Simulation summary

Formula, Space group, Case, Method, Remark, Result
Hf₃Si₂, P4/mbm, -, rev-vdW-DF2+U, -, density of states N(E) averaged over approximately EF ± 0.2 eV 0.685 states/eV per atom
Sc₄PdPt₂Ga, R-3m, +1.5% uniaxial strain parallel to [0001], r2SCAN meta-GGA, -, volume 18.1 Å³ per atom
RhAg₇, Fm-3m, -, MACE-MPA-0 (machine-learned potential), -, arithmetic mean of the Voigt and Reuss shear moduli 34.26 GPa; isotropic Young's modulus in the Voigt–Reuss–Hill (VRH) scheme 92.09 GPa; elastic stiffness coefficient c11 122.6 GPa; elastic stiffness coefficient c12 86.17 GPa; elastic stiffness coefficient c44 52.19 GPa; maximum zone-centre vibrational frequency of the computational cell 161.8 cm⁻¹
PbSnCdSe₃, P2₁/m, -, r2SCAN meta-GGA, -, volume 30.6 Å³ per atom
C₂₈H₁₂F₄N₄O₂S₂, P-1, at a pressure of 2 GPa, DFT-LDA, doubtful: the gap is so narrow that the bands may be inverted, CBM effective mass 1.32 mₑ
In₄GaAs₄Sb, R3m, -, r2SCAN meta-GGA, -, formation energy -0.36 eV per atom
ordered Si₀.₅Ge₀.₅S₂, C2, -, DFT (PBEsol), -, CBM effective mass 1.04 mₑ
CdZn₃S₃Se, P3m1, -, WC, -, formation energy -0.70 eV per atom